* otherwise H-passivated Si(001)-(2×1) surface, band of the Si-H stretch of SiH bonded to Cl and two Si (one mode per cell) at the reacting site before the step Cl* + H* → HCl(g) (with both atoms from the first of two neighbouring top atoms that aren't dimerised (SiH-Cl and SiH-H); each site atom also has an outer H), A_cell = 2.4 nm²: DFT (PBEsol) (remark: not checked against measurements) absolute IR intensity A per cell (E-field perpendicular to the surface) 0.1 km/mol
* α-cristobalite SiO2(101) with 4.9 NH2 per nm², band of the N-H stretch of NH bonded to Hf and Si (one mode per cell) at the reacting site after the step N-H* + HfCl4 → N-HfCl3* + HCl, 1.6 nm² cell: DFT (PBEsol) (remark: not checked against measurements; one of several forms of this termination; the product may have lower forms; rough, from few k-points) sum of the two in-plane components of the infrared intensity per cell 31 km/mol